Simulation summary

C₁₀H₆S₂ (P-1), under 3 GPa pressure | M05-2X | calculated band gap Eg 5.33 eV
kesterite-type ZnCu₂SiS₄ | r2SCAN meta-GGA | ΔHf -0.69 eV atom⁻¹
FeNb2O6 (P42/mnm) | HSE06 hybrid DFT | maximum site-projected spin moment 3.627 μB; vs experiment: FeNb2O6 (Pbcn): ordered moment = 3.87 μB (for Fe, 4.2 K)
La₄SbTe₃ (Cmmm) | PET-MAD-S 1.6 (machine-learned potential) | polycrystalline shear modulus in the Voigt-Reuss-Hill approximation 23.30 GPa | E_Hill 61.17 GPa | Poisson's ratio νH in the Hill approximation 0.313 | polycrystalline longitudinal sound velocity 3.643 km/s | transverse wave speed cT in a polycrystalline solid 1.902 km/s | Debye temperature (elastic) 195.2 K
C8H6I4 (P-1), at 1.5 GPa | SCAN (remark: doubtful) | conduction-band effective mass 3.07 m_0
Sn₃Al₃Rh₄Ir₂ (Pmmm) | TASK | electronic density of states near the Fermi level (within about 0.4 eV) 0.355 states/eV per atom
Mg2Zn4SeTe5 (P3m1), on the lattice of Cd2Zn4SeTe5 | DFT (PBEsol) | mean nearest-neighbour distance 2.619 Å | avg. NN distance at the Mg site (4 neighbors) 2.743 Å
CdClI (Cm), Cm site ordering, fraction of unlike pairs = 50% | PBEsol+D3 | ΔE relative to the C2/m configuration 29.57 meV atom⁻¹
ZnCoSr₂O₂S₂ (P3m1) | PBEsol+DMFT | highest long-lived on-site d-electron moment in the paramagnetic (PM) phase 2.814 μB | maximum instantaneous local moment of a d shell 2.851 μB
CoGa3 (P42/mnm) | DFT (PBEsol) | electronic density of states near the Fermi level (within about 0.4 eV) 0.348 states/eV per atom | polycrystalline shear modulus in the Voigt-Reuss-Hill approximation 73.39 GPa | E_Hill 181.7 GPa | elastic modulus C11 226.4 GPa | elastic modulus C12 67.58 GPa | elastic modulus C13 76.04 GPa
Al₂CoFe₄ (R-3m), under 2 GPa pressure | DFT (PBEsol) | cell length a 3.949 Å | unit cell dimension c 17.25 Å | volumetric mass density 7.192 g/cm^3 | mean nearest-neighbour distance 2.384 Å
C₁₆H₂₀S₂ (P-1), under 4 GPa pressure | HSE06+D3(BJ) | calculated band gap Eg 3.09 eV
WNiCoCu (F-43m) | MGGAC (remark: doubtful) | electronic density of states near the Fermi level (within about 0.2 eV) 0.282 states/eV per atom | maximum site-projected spin moment 1.570 μB
Ca2TeCl2 (P-3m1) | DFT-LDA | conduction-band effective mass 0.50 m_0
Zr₄MoHfN₆ (Pm), uniaxial strain ∥ [001]: +2.4% | DFT (PBEsol) | V/N 11.5 Å3/atom
SnHfSe₄ (P-3m1), -1% equibiaxial strain in (0001) | GW (G₀W₀@PBE) | calculated band gap Eg 1.04 eV